First-principles data

r2SCAN gives a (014) slab of Mn$_4$FeCo$_3$ [Immm] a surface energy γ of 2.30 J m⁻². r2SCAN predicts that a (110) slab of Heusler ScCu$_2$Al has a surface energy γ of 1.60 J m⁻². r2SCAN predicts that a (111) slab of GaGeO$_3$ [P2$_1$/c] has a surface energy γ of 0.64 J m⁻². r2SCAN gives a (210) slab of pyrochlore Bi$_2$Ti$_2$O$_7$ (remark: perhaps lowered by a distortion) a surface energy γ of 0.75 J m⁻². r2SCAN gives a (11$\bar{2}$3) slab of Y$_3$ScO$_6$ [R$\bar{3}$] a surface energy γ of 1.40 J m⁻². r2SCAN gives a (110) slab of AgCuAl$_2$Te$_4$ [I$\bar{4}$] a surface energy γ of 0.48 J m⁻². r2SCAN predicts that a (001) slab of Rb$_2$Se$_2$O$_7$ [C2/c] has a surface energy γ of 0.21 J m⁻². r2SCAN gives a (111) slab of NaPd$_4$Cd$_8$ [I4/mmm] a surface energy γ of 0.88 J m⁻². r2SCAN+rVV10 predicts that a (21$\bar{3}$0) slab of SrIn$_2$P$_2$ [P6$_3$/mmc] has a surface energy γ of 0.94 J m⁻². r2SCAN gives a (11$\bar{2}$2) slab of Hf$_5$Ge$_3$ [P6$_3$/mcm] a surface energy γ of 1.87 J m⁻². r2SCAN predicts that a (10$\bar{1}$) slab of InB$_3$O$_6$ [C2] has a surface energy γ of 0.83 J m⁻². r2SCAN predicts that the (10-1) surface of MnNi3Ge2 [P21/m] has a surface energy γ of 1.45 J m⁻².